Computed values

Formula, Space group, Theory, Remark, Result
COSe, R3m, rVV10, doubtful, CBM effective mass 1.27 m0
Y-Ag-Pb compound YAgPb, P6_3/mmc, DFT-LDA, -, "near-Fermi-level density of states (DOS, window half-width ≈ 0.2 eV) 0.501 states/eV per atom"